First-principles data

Within r2SCAN meta-GGA, amorphous In79Sn21 oxide (remark: a learned potential made the glass) is found to have a static dielectric constant of 15.657.